First-principles data

Zr₂Cu₂GeSi (P2₁/m, no. 11) | DFT (r2SCAN) | volumetric mass density: 7.20 g/cc | energy above the convex hull of competing phases: 1 meV per atom | atomisation energy per atom: 5.29 eV/atom | Fermi-level density of states: 0.40 per eV per atom
Mg₃Cd₂Be₅Te₁₀ (P1, no. 1) | r²SCAN+rVV10 | volumetric mass density: 4.87 g/cc | energy above the convex hull of competing phases: 36 meV per atom | atomisation energy per atom: 3.24 eV/atom
SiTe₄O₄F₂₀ (120) surface (I4̄, no. 82) | r²SCAN+rVV10 | surface formation energy: 0.08 J/m2
MnCoP (Pnma), (112) surface | DFT (r2SCAN) | WF: 4.42 eV
CsCdAs (P6̄m2, no. 187) | r²SCAN+rVV10 | volumetric mass density: 5.18 g/cc | energy above the convex hull of competing phases: 42 meV per atom | atomisation energy per atom: 2.25 eV/atom
NiO₂ (111) surface (Fd3̄m, no. 227), spin polarization neglected | r²SCAN+U (remark: may be polar) | surface formation energy: 1.81 J/m2
TlCaPb₂SnV₃O₁₂ (011) surface (P1̄, no. 2) | DFT (r2SCAN) | surface formation energy: 0.32 J/m2
Ni₃Pt (P2/m, no. 10) | DFT (r2SCAN) | site magnetic moment (max.): 0.92 μ_B | net magnetization: 0.68 T | Fermi-level spin polarization magnitude: 68 % | ferromagnetic stabilization energy relative to the lowest competing magnetic order: 17 meV per magnetic atom; vs lab value: Ni0.75Pt0.25 (alloy): saturation moment per atom = 0.44 μB
IrPd₁₁Au₄Sn₁₃Sb₃ (011̄1) surface (P3m1, no. 156) | DFT (LDA) | surface formation energy: 1.06 J/m2
Ba₆Ca₄V₆O₂₅ (P3̄, no. 147) | hybrid DFT (HSE06) | computed smallest direct gap: 4.05 eV
In₂GeTe₆ (C2/c, no. 15) | r²SCANh | computed E_gap: 1.51 eV
Y₂Mo₃O₁₂ (C2/c, no. 15) | DFT (r2SCAN) | modulus of rigidity: 34 GPa | elastic modulus (E): 90 GPa